| Crystal | Symmetry | Case | Theory | Remark | Result |
|---|---|---|---|---|---|
| 4H-SiC | P63mc | C on Si's site next to interstitial C, 4H polytype, charge -1, spin 1/2, on the quasi-cubic site of Si, about Cs symmetry, nucleus: C with 1 C at 1.54 Å and 3 Si at 1.88 to 1.99 Å, 1.54 Å from the atom with the most spin | r2SCAN on HSE06 geometries | - | Voronoi atomic spin population ρ 0.016 electrons |
| diamond cubic elemental silicon | Fd3̄m | bismuth–vacancy pair (E center) (VSi–BiSi), charge +1, spin 1, about Cs symmetry, nucleus: Si with 3 Si at 2.34 to 2.35 Å, with the most spin, mean of 2 alike | PBEsol on HSE06 geometries | the ground state is unsure; not a gapped ground state in this method | Voronoi atomic spin population ρ 0.303 electrons |
| HfSiO4 | I41/amd | Ni on Hf's site, charge -2, spin 1, about C2v symmetry, nucleus: Si with 4 O at 1.61 to 1.63 Å, 2.71 Å from the atom with the most spin | r2SCAN on HSE06 geometries | - | Voronoi atomic spin population ρ 0.001 electrons |
| ordered Hf₀.₅Zr₀.₅O₂ | Pc | substitutional manganese on the hafnium site (MnHf), polar orthorhombic phase, Hf and Zr in alternate (001) planes, charge -1, spin 2, about C1 symmetry, nucleus: Zr with 7 O at 2.04 to 2.25 Å, 3.37 Å from the atom with the most spin | PBEsol on HSE06 geometries | - | Voronoi atomic spin population ρ 0.004 electrons |
| diamond-cubic germanium | Fd3̄m | complex of nitrogen at a substitutional site and gallium at a substitutional site (NGe–GaGe), at the measured lattice, charge -1, spin 1/2, about C3v symmetry, nucleus: Ge with 4 Ge at 2.45 to 2.46 Å, 8.27 Å from the atom with the most spin, mean of 6 alike | DD-PBE0 on HSE06 geometries | the cell is far too small for this state; sensitive to the k-mesh | Voronoi atomic spin population ρ 0.009 electrons |
| β-trisilicon tetranitride | - | complex of substitutional hafnium on the silicon site and substitutional carbon on the silicon site (HfSi–CSi), charge +1, spin 1/2, about C1 symmetry, nucleus: Si with 4 N at 1.70 to 1.77 Å, 3.28 Å from the atom with the most spin | r2SCAN on HSE06 geometries | - | Voronoi atomic spin population ρ 0.001 electrons |
| hexagonal lanthanum(III) oxide | - | substitutional titanium on the lanthanum site (TiLa), charge +2, spin 1/2, about Cs symmetry, nucleus: La with 7 O at 2.35 to 2.83 Å, 4.98 Å from the atom with the most spin, mean of 2 alike | DD-PBE0 on HSE06 geometries | - | Voronoi atomic spin population ρ 0.000 electrons |
| zinc-blende gallium(III) phosphide | F4̄3m | complex of interstitial hydrogen and a vacant gallium site (Hᵢ–Va_Ga), charge -1, spin 1/2, about Cs symmetry, nucleus: P with 3 Ga at 2.35 to 2.36 Å, with the most spin | PBEsol on HSE06 geometries | - | Voronoi atomic spin population ρ 0.415 electrons |
| hafnium dioxide | Pca2₁ | complex of substitutional yttrium on the hafnium site and substitutional strontium on the hafnium site (YHf–SrHf), charge 0, spin 1/2, about C1 symmetry, nucleus: Y with 8 O at 2.10 to 2.53 Å, part of the defect, 4.34 Å from the atom with the most spin | DFT-HSE06 | a lower, rearranged state exists; the electron may be partly the host's own | Voronoi atomic spin population ρ 0.001 electrons; atomic p spin population ρ_p (PAW sphere) 0.001 electrons |
| rutile stannic oxide | P4₂/mnm | substitutional osmium on the tin site (OsSn), charge +3, spin 1/2, about D2h symmetry, nucleus: Os with 6 O at 1.85 to 1.89 Å, part of the defect and with the most spin | DFT-HSE06 | - | Voronoi atomic spin population ρ 0.674 electrons; integrated s spin density inside the atomic PAW sphere 0.049 electrons; atomic p spin population ρ_p (PAW sphere) 0.006 electrons; d-projected spin magnetization within the atom's PAW sphere 0.689 electrons; N_f↑ − N_f↓ in the atom's PAW sphere -0.010 electrons |
| zinc-blende SiGe | F-43m | interstitial Mn, an ordered alloy, charge 0, spin 3/2, about C3v symmetry, nucleus: Si with 4 Ge at 2.40 Å, 4.59 Å from the atom with the most spin, mean of 6 alike | DD-PBE0 on HSE06 geometries | the ground state is unsure | Voronoi atomic spin population ρ 0.000 electrons |
| α-quartz silicon dioxide | P3₂21 | complex of interstitial lithium and substitutional gallium on the silicon site (Liᵢ–Ga_Si), charge -1, spin 1/2, about C1 symmetry, nucleus: Si with 4 O at 1.58 to 1.64 Å, 3.39 Å from the atom with the most spin | PBEsol on HSE06 geometries | this charge is never the stable one | Voronoi atomic spin population ρ 0.004 electrons |
| wurtzite aluminium nitride | P6₃mc | complex of substitutional scandium on the aluminum site and substitutional calcium on the aluminum site (ScAl–CaAl), charge +1, spin 1, about Cs symmetry, nucleus: Sc with 4 N at 2.02 to 2.08 Å, part of the defect, 4.7 Å from the atom with the most spin | PBEsol on HSE06 geometries | - | Voronoi atomic spin population ρ 0.003 electrons |
| alpha-Al2O3 | R-3c | vanadium (V, which isn't a vacancy) on Al's site, charge 0, spin 1, about C3 symmetry, nucleus: V with 6 O at 1.94 to 2.03 Å, part of the defect and with the most spin | DD-PBE0 on HSE06 geometries | - | Voronoi atomic spin population ρ 1.839 electrons |
| Si2N2O | Cmc21 | F on O's site next to F on O's site, charge -1, spin 1/2, about Cs symmetry, nucleus: F with 2 Si at 1.89 to 1.92 Å, part of the defect, 1.89 Å from the atom with the most spin | r2SCAN on HSE06 geometries | this charge is never the stable one | Voronoi atomic spin population ρ 0.090 electrons |
| cubic gallium(III) arsenide | - | complex of a vacant arsenic site and a gallium antisite on the arsenic site (VAs–GaAs), charge 0, spin 1/2, about C1 symmetry, nucleus: Ga with 3 As at 2.47 to 2.50 Å and 1 Ga at 2.58 Å, 2.58 Å from the atom with the most spin | DD-PBE0 on HSE06 geometries | - | Voronoi atomic spin population ρ 0.117 electrons |
| monoclinic zirconium oxide | P2₁/c | substitutional gallium on the zirconium site (GaZr), charge +1, spin 1, about C1 symmetry, nucleus: Zr with 7 O at 2.06 to 2.27 Å, 3.72 Å from the atom with the most spin | DD-PBE0 on HSE06 geometries | a lower, rearranged state exists | Voronoi atomic spin population ρ -0.020 electrons |
| β-gallia | C2/m | complex of substitutional magnesium on the gallium site and substitutional carbon on the oxygen site (MgGa–CO), charge 0, spin 1/2, on the O site with 3 Ga at a mean 1.91 Å and the Ga site with 6 O at a mean 2.00 Å, about C1 symmetry, nucleus: C with 1 O at 1.42 Å and 2 Ga at 1.93 to 2.02 Å, part of the defect and with the most spin | r2SCAN on HSE06 geometries | - | Voronoi atomic spin population ρ 0.711 electrons |
| zircon-type ZrSiO₄ | - | vacant zirconium site (VZr), charge -1, spin 1/2, about C1 symmetry, nucleus: Si with 4 O at 1.61 to 1.70 Å, 1.7 Å from the atom with the most spin | r2SCAN on HSE06 geometries | this charge is never the stable one; the state is in doubt | Voronoi atomic spin population ρ -0.008 electrons |